compound, symmetry, system, theory, remark, net magnetic moment μ [μB/atom]
CrRuIrGa, -, "(110)-oriented film, ~10 Å thick", PBEsol, not the ground state, 0.46
MnSbO4, P2/c, -, HSE06, -, 0.67
rhombohedral NiGeO₃, "R3̄, rhombohedral", "(0001) surface, 4.5 Å slab", PBEsol, -, 0.40
trigonal Li₃SmBi₂, "P3̄m1, trigonal", -, r2SCAN, -, 0.89
cubic Rb₃CrH₆, "Fm3̄m, cubic", "(110) surface, 9.3 Å slab", HISS, -, 0.30
monoclinic MnAsSe₄, "C2/m, monoclinic", -, LDA, -, 0.38
tetragonal NpAsS, "P4/nmm, tetragonal", -, PBEsol+D3(BJ), -, 1.21
monoclinic Fe₂PtNi₄, "Cm, monoclinic", "(010) surface, 6.4 Å slab", r2SCAN, -, 1.39
monoclinic Y₂FeC₂, "C2/m, monoclinic", "(001) surface, 5.6 Å slab", HSE12s, -, 0.41
tetragonal Co₅Si, "P4/mmm, tetragonal", "(101) surface, 7.4 Å slab", LDA, -, 1.08
hexagonal Ag₂V₃S₆Se, "P6̄2m, hexagonal", "(101̄0) surface, 9.4 Å slab", PBEsol, -, 0.07
GdGa2, P6/mmm, "(11-20) surface, 8.4 Å film", PBEsol+SOC, -, 2.41
Rb2LiCrI6, P-3m1, -, TASK, -, 0.30
rhombohedral Cr₃W₃Pt₂, "R32, rhombohedral", -, r2SCAN, -, 0.53
BaMnRhP2, I-4m2, "(100) surface, 7.8 Å film", WC, -, 0.42
tetragonal RuCo₂CuAl₄, "I4/mmm, tetragonal", "(100) surface, 9.8 Å slab", r2SCAN+rVV10, -, 0.15
Rh2CoAl3, P4/mmm, "(101) surface, 11.1 Å film", PBEsol, -, 0.00
orthorhombic FeSeO₄, "Pmn2₁, orthorhombic", "(100) surface, 11.9 Å slab", EV93, not the ground state, 0.67
ZrTaRu, -, "(110)-oriented film, roughly 11 Å in thickness, outermost Ru sites occupied by Co", LDA, -, 0.00
orthorhombic CoCrO₄, "Cmcm, orthorhombic", -, PBEsol, -, 0.11
orthorhombic Fe₂Co₃PtNi₂, "Cmmm, orthorhombic", -, AM05, -, 1.52
PdCrO4, I41md, "(110) surface, 8.9 Å film", r2SCAN, -, 0.17
VPd₃, -, "(111)-oriented film, roughly 11 Å in thickness, outermost Pd sites occupied by Pt", optB88-vdW, -, 0.23
ZrTiMn4, -, "(10-10) film, about 12 Å thick, with Fe for the outermost Mn", r2SCAN, doubtful, 0.89